## bond-breaking step HCOOH* → CHOH* + oxygen adatom on ruthenium (0001) with a preadsorbed CH<sub>3</sub> density of 5.9 nm⁻², 1.02 nm² of surface per periodic cell
rev-vdW-DF2 results
remark: not checked against measurements; an adsorbed state may be short-lived
ΔE<sub>rxn</sub> (species adsorbed separately): -0.16 eV

## Mo<sub>3</sub>Si in Pm-3n, no. 223, Bi diffusion by exchange with a vacancy, Mo-site substitutional–vacancy pair, vacancy also on the Mo site
r²SCAN results
remark: this method missed its lab check; an upper bound
activation energy for diffusion with a frozen-in vacancy concentration: 1.50 eV

## N at the coincidence interface of Mo(110) with Ti(0001), one solute atom per 1.05 nm², matched at 15:14 surface cells, rotated by 0.4°, Ti strained by 1.4% and -0.6%
RPBE results
remark: the same calculation in r2SCAN missed its lab check; an idealized interface, with no sites tried inside the Ti; the partner has distorted; the host has moments that may be an artifact
Rice-Wang ΔW<sub>sep</sub> per solute, solute retained on the cleaved Ti surface (< 0 embrittling): 0.00 eV

## NiSi<sub>2</sub> in Fm-3m, no. 225, Fe diffusion by exchange with a vacancy, Ni-site substitutional–vacancy pair, vacancy also on the Ni site
PBEsol on r2SCAN geometries results
remark: not checked against measurements; activation energies built on it missed their lab check
migration energy for three-dimensional diffusion: 4.48 eV
peak energy of the highest impurity–vacancy exchange step, measured from the most strongly bound impurity–vacancy pair: 4.48 eV